First-principles data

reaction Ir(cod)(Cp)* → Ir(cod)* + (Cp)* on Ir(111) precovered with 5.6 NH per nm², 1.61 nm² cell, cod: 1,5-cyclooctadiene; r2SCAN+rVV10//rev-vdW-DF2 (remark: the same calculation in rev-vdW-DF2 missed its lab check on clean surfaces' barriers; the layer has a lower arrangement that the search missed; the search may have missed a lower arrangement of the layer; the saddle is mainly another motion than the bond's breaking; it binds differently on the clean surface; the clean surface's value is doubtful); ΔΔE_TS (covered − clean, each vs. gas phase): 0.84 eV
α-germanium, germanium vacancy next to fluorine in an interstitial position, at the measured lattice, charge -1, spin 1, about Cs symmetry, nucleus: Ge with 4 Ge at 2.45 to 2.53 Å, 4.39 Å from the atom with the most spin, mean of 2 alike; PBEsol on HSE06 geometries (remark: the ground state is unsure; probably depends on the cell's size; not a gapped ground state in this method); Voronoi spin population of the atom: 0.050 electrons
Si(OSiH3)2F-OSiH3 cluster (model for SiO2) at the second transition state of aqueous Si-O bond cleavage by acid hydrolysis with H3O⁺, 3 further explicit waters, etchant at 1 mol/L, associative path; at this point: 2 H transfers; B3LYP-D4/C-PCM; Si(central)–O(leaving) bond length: 1.637 angstrom; imaginary-mode frequency ν_i (magnitude): 425 cm-1
amorphous In-Zn oxide (In:Zn = 2:1), In atom (neighbours O at 2.03, 2.07, 2.15, 2.22 and 2.37 Å; nearest metal In at 3.24 Å; 2.33 Å from the defect) at an O vacancy (charge +2; the missing O was bonded to 3 In; nearest metals In at 2.3 Å, In at 2.7 Å, In at 2.8 Å, Zn at 2.9 Å and Zn at 3.0 Å); LAK ΔSCF on r2SCAN geometries (remark: not checked against measurements; a learned potential made the glass; includes a lasting rearrangement of the glass; without the cell's charged background, about 0.2 eV higher per unit of positive charge); In 3d binding energy relative to the average for indium in the defect-free film: 0.23 eV
gallium zinc oxide (amorphous, 1 Ga per 1 Zn), O atom (bonded to 1 Ga and 3 Zn; 2.92 Å from the defect) at interstitial H (charge -1; as a hydroxyl; nearest metals Zn at 2.2 Å, Zn at 2.5 Å, Ga at 2.7 Å, Ga at 2.8 Å and Ga at 3.0 Å); r²SCAN (remark: such values missed their lab check; a learned potential made the glass; metals trap two of the electrons); ¹⁷O C_Q: 2.92 MHz; η_Q: 0.76
indium gallium oxide (amorphous, 2 In per 1 Ga), In atom (bonded to 6 O; to 7 O without the defect; 2.64 Å from the defect) at an O vacancy holding one H (charge +1; as H on metal; the missing O was bonded to 4 In; nearest metals In at 2.0 Å, In at 2.2 Å, In at 2.3 Å, In at 2.6 Å and In at 3.6 Å); r²SCAN (remark: not checked against measurements; a learned potential made the glass; without the cell's charged background, about 0.2 eV higher per unit of positive charge; with the core hole its sign may differ); initial-state In 1s core-level binding energy shift relative to the In average in the defect-free film: 0.21 eV; initial-state In 1s core-level shift (CLS) from the same atom's binding energy in the pristine structure: 0.00 eV
a-InGaZnO4 with 6.9 surface OH sites per nm², band of the antisymmetric C-H stretch of CH3 bonded to N (the higher in wavenumber of 2 such; 2 modes per cell) at the reacting site before the step O-H* + O-SiMe2(NMe2)* → (O)2SiMe2* + HNMe2 (earlier: SiMe2(NMe2)2 binds at O-H and loses NMe2 as HNMe2), cell covering 1.2 square nanometres; r2SCAN+rVV10 (remark: such values missed their lab check in r2SCAN+rVV10; one small patch, and a learned potential made the glass); intensity-weighted average harmonic wavenumber: 3095 cm-1; Morse-estimated fundamental ν_01: 2962 cm-1; harmonic vibrational frequency upon H-to-D isotopic substitution: 2292 cm-1
amorphous In-Ga oxide (In:Ga = 1:2), 18 O atoms (those within 4 Å of the defect) at an O vacancy with one H 2.3 Å away (charge -1; as H on metal; the missing O was bonded to 1 In and 3 Ga; the metals nearest to the vacant site are Ga at 1.6 Å, Ga at 1.7 Å, Ga at 2.3 Å, In at 2.7 Å and Ga at 3.3 Å); r²SCAN (remark: not checked against measurements; a learned potential made the glass; metals trap two of the electrons, and in HSE06 such forms are almost never as stable as charge +1; without the cell's charged background, about 0.2 eV higher per unit of positive charge); average defect-induced change in the initial-state O 1s binding energy of the same atoms: -0.13 eV
wurtzite ZnO doped with 8.33% Mn on the cation sites, 0 GPa, one Zn44Mn4O48 quasirandom supercell, spatially uniform +P to −P switching through P6_3/mmc; r²SCAN (remark: not checked against measurements; a structure has almost no gap, so the k-mesh may be too coarse); ferroelectric switching barrier: 110.3 meV per formula unit; energy of the switched state referenced to the as-built state, dopants staying on the same sites: 0.0 meV per formula unit
the gas-phase reaction RuCl3 + SiH4 → RuHCl2 + SiH3Cl; CCSD(T)//PBE0-D3(BJ) (remark: not checked against measurements; the program warned about an electronic state); reaction enthalpy change, ΔH_rxn (298 K): -70.0 kJ/mol
SiH3CH3 adsorbed on Si-terminated NbSi2(10-12) precovered with 9.1 Cl per nm², 1.53 nm² cell; rev-vdW-DF2 (remark: the layer has a lower arrangement that the search missed; the search may have missed a lower arrangement of the layer; may include a further rebuilding of the surface; a rough estimate, and no saddle); barrier to passage of the molecule through the surface layer, measured from the gas phase: 0.91 eV
bare monoclinic-phase HfO2 (-111) substrate, F atom (bonded to Hf of the surface) of reacted hexafluorobutadiene (split into C4F5 (on Hf and O) and F (on Hf)), θ = 0.76 nm⁻²; PBEsol ΔSCF on r2SCAN+rVV10 geometries (remark: not checked against measurements; other products may be lower); F 1s CLS relative to the F atom bonded to C in gas-phase C4F6, d(F–C) 1.35 Å: -4.89 eV